Crystal  Space group  Case  Method  E$_{strain}$ [meV/atom]  Mean in-plane stress σ$_∥$ (positive = tensile) [GPa]
monoclinic N5 Nb1 Ti4  No. 12  +2.25% biaxial strain in (100), no Poisson relaxation  GFN1-xTB (tight binding)  14.29  10.79